| crystal | space group | system | functional | mean nearest-neighbour distance [Å] | slab thickness between the outermost nuclei [Å] | shortest interatomic distance [Å] |
|---|---|---|---|---|---|---|
| tetragonal In4AlP4As | I-4m2 | (100) surface, film thickness 6.2 Å | PBEsol | 2.495 | 4.825 | 2.358 |